First-principles data

compound	space group	system	method	remark	γ_surf [J/m2]
BaPdZnAl	R3m, #160	(11-20)-oriented surface, 4.4 Å thick film	PET-OMAD-S (machine-learned potential)	-	0.89
Ce2Pd2Pb	P4/mbm, #127	(100)-oriented surface, 11.7 Å thick film	r2SCAN meta-GGA	-	1.32
Ti3MoC3N	R3m, #160	(11-20)-oriented surface, 6.0 Å thick film	PET-OMat-S (machine-learned potential)	-	2.82
Bi2Se2Te	Immm	(100) surface, 12.7 Å film	DFT (PBEsol)	-	0.31
K2MgH3F	Immm, #71	(010)-oriented surface, 10.1 Å thick film	PET-MAD-S 1.6 (machine-learned potential)	-	0.48
Cu2AlBSe4	I-4	(100) surface, 5.4 Å film	HSE06 hybrid DFT	doubtful: the cells may differ in a second way, such as a distortion that only some of them made, so their differences needn't come from the stated change	0.69
Y2CuAl3	Cm, #8	(010)-oriented surface, 11.1 Å thick film	vdW-DF3-opt1	doubtful: it includes the strain energy of another functional's geometry	1.50
FrZnAs	P-6m2, #187	(11-20)-oriented surface, 4.2 Å thick film	PET-MAD-S 1.6 (machine-learned potential)	-	0.31
InGaPSb	P3m1, #156	(11-20)-oriented surface, 4.2 Å thick film	DFT (PBEsol)	-	0.29
CuGeAsS	R3m, #160	(11-20)-oriented surface, 9.6 Å thick film	DFT-LDA	doubtful: it includes the strain energy of another functional's geometry	0.81
TaW3Mo4	Immm, #71	(100)-oriented surface, 7.9 Å thick film	HISS	doubtful: it includes the strain energy of another functional's geometry	4.26
Pb3Sn2SeTe4	I4/mmm, #139	(110)-oriented surface, 9.5 Å thick film	DFT (PBEsol)	-	0.27
YMnPdSi2	I-4m2, #119	(100)-oriented surface, 4.0 Å thick film	optB88-vdW	doubtful: it includes the strain energy of another functional's geometry	1.89
Ni2AgIn2	P-3m1, #164	(0001)-oriented surface, 10.4 Å thick film	HISS	doubtful: it includes the strain energy of another functional's geometry	1.19
Na2BaSiSe4	I-42m, #121	(100)-oriented surface, 11.1 Å thick film	r2SCAN meta-GGA	-	0.35
alpha-BaCu2S2	-	(001)-oriented surface, 10.2 Å thick film	HSE06 hybrid DFT	-	0.58
Y2HfGa2	P4/mbm, #127	(100)-oriented surface, 7.3 Å thick film	r²SCAN+SOC	doubtful: it includes the strain energy of another functional's geometry	1.71
Ba2PtSi	Amm2, #38	(010)-oriented surface, 7.5 Å thick film	HSE06 hybrid DFT	doubtful: it includes the strain energy of another functional's geometry	0.72
LaScCu4	P6/mmm	(10-10) surface, 11.0 Å film	DFT (PBEsol)	-	1.55
ScAuAg	I4mm	(110) surface, 5.0 Å film	TM	doubtful: it includes the strain energy of another functional's geometry	1.42
disilicon carbide	I41/amd, #141	(110)-oriented surface, 8.0 Å thick film	Tersoff (force field)	-	2.62
SrMgAu2Ge2	P-3m1, #164	(11-20)-oriented surface, 11.1 Å thick film	DFT-LDA	doubtful: it includes the strain energy of another functional's geometry	1.00
PbTe2	Pnnm, #58	(001)-oriented surface, 9.5 Å thick film	PET-OMat-S (machine-learned potential)	-	0.18
Rb2Te5	C2/m, #12	(110)-oriented surface, 6.7 Å thick film	r²SCAN+SOC	doubtful: it includes the strain energy of another functional's geometry	0.14